compound  functional  remark  base-10 logarithm of the forward reaction rate constant in s⁻¹ at 200 °C  base-10 logarithm of the forward reaction rate constant in s⁻¹ at 300 °C  base-10 logarithm of the forward reaction rate constant in s⁻¹ at 400 °C  base-10 logarithm of the per-site reverse rate constant in s⁻¹ at 300 °C and unit coverages
elementary step Ir(CH$_2$CHCH$_2$)$_2$* + * → Ir(CH$_2$CHCH$_2$)* + CH$_2$CHCH$_2$* on Ir(211)  harmonic transition-state theory on r2SCAN+rVV10//rev-vdW-DF2  the same calculation in rev-vdW-DF2 missed its lab check on barriers  11.1  11.4  11.6  4.5